Simulation summary

MgGeP2O8 (C2/m)
functional: r2SCAN
ΔH_f: -2.38 eV atom⁻¹

Mg2RuSn (P63/mmc)
functional: r2SCAN
ΔH_f: -0.18 eV atom⁻¹

Ti6BN3 (P2_1/m)
functional: r2SCAN
ΔH_f: -1.36 eV atom⁻¹

WHfSi (P-62m)
functional: r2SCAN
ΔH_f: -0.54 eV atom⁻¹

K3AsS3 (P213)
functional: HSE06
ΔH_f: -1.04 eV atom⁻¹

Ga3SrGe (I4mm)
functional: LDA
ΔH_f: -0.42 eV atom⁻¹

Y2CTe (P6_3/mmc)
functional: r2SCAN
ΔH_f: -1.09 eV atom⁻¹

TaNdCa2O6 (Pc)
functional: r2SCAN
ΔH_f: -3.42 eV atom⁻¹

Hf3ZnSi3 (C2/m)
functional: r2SCAN
ΔH_f: -0.68 eV atom⁻¹

Cd3AsI2Cl (Pm)
functional: r2SCAN+rVV10
ΔH_f: -0.63 eV atom⁻¹

Mo3Ti (Immm)
functional: r2SCAN
ΔH_f: -0.13 eV atom⁻¹

Ag3AsSe4 (Pmn2_1)
functional: r2SCAN+rVV10
ΔH_f: -0.08 eV atom⁻¹

BZT (Ta2ZnBa3O9)
functional: r2SCAN
ΔH_f: -3.11 eV atom⁻¹

InSc3S6 (I4_1/amd)
functional: r2SCAN+rVV10
ΔH_f: -1.84 eV atom⁻¹